DFT results

ordered Cd0.5Zn0.5WO4 (P2) (ε_[001] = -0.8%, uniaxial) was studied in GGA-PBE, where its largest W–ligand distance in the first coordination shell equals 2.121 angstrom and its average transverse strain equals 0.374 %.
Within PBE+D3(BJ), ordered In0.5Ga0.5N (P3m1) (remark: without LO-TO splitting) is found to have a highest phonon wavenumber at q = 0 (without LO–TO splitting) of 638 cm⁻¹.
TiNbMo2 (C2/m) (+3% shear strain between [001] and [010]) was studied in GGA-PBE, where its mean distance to the closest neighbouring atom equals 2.702 angstrom, its distance from titanium to the closest atom in its first coordination shell equals 2.702 angstrom and its largest Ti–ligand distance in the first coordination shell equals 3.247 angstrom.
ordered KSn0.5Ge0.5I3 (Pm) was studied in PET-MAD-S 1.6 (machine-learned potential), where its V/N equals 43 Å^3/atom.
Within GGA-PBEsol, RhPt (R-3m) ((0001) biaxial strain, ε = +1.6%) is found to have a cell parameter a of 2.772 angstrom, a unit cell dimension c of 13.11 angstrom, a crystallographic density D_x of 17.02 g cm⁻³, a mean distance to the closest neighbouring atom of 2.708 angstrom, a distance from rhodium to the closest atom in its first coordination shell of 2.708 angstrom and a largest Rh–ligand distance in the first coordination shell of 2.772 angstrom.
Experiment gives Ge (Fd-3m) a shear modulus of 54.5 GPa (isotropic aggregate from single-crystal data), a Young's modulus of 132 GPa and a Poisson's ratio of 0.28. Experiment gives Ge (cubic, Fd-3m) a longitudinal speed of sound of 5.295 km/s (0 K). Experiment gives Ge (diamond, Fd-3m) a Knoop hardness of 800 kgf/mm² (298 K). Within PET-OMAD-S (machine-learned potential), Ge (Ia-3) is found to have a modulus of rigidity (Hill average) of 30.14 GPa, an E_Hill of 77.50 GPa, an energy relative to the diamond cubic phase of 106.3 meV/atom, a Poisson's ratio (Hill) of 0.286, an empirical-model Hv of 4.550 GPa and a polycrystalline longitudinal elastic wave velocity v_l of 4.169 km s⁻¹.
ordered Ga0.2Al0.8As (Imm2) was studied in LDA (remark: doubtful), where its electron effective mass m* equals 0.31 m0.
Within MEAM (force field), B2 CoAl (Pm-3m) (at 3 GPa) (remark: without LO-TO splitting) is found to have a highest phonon wavenumber at q = 0 (without LO–TO splitting) of 307 cm⁻¹.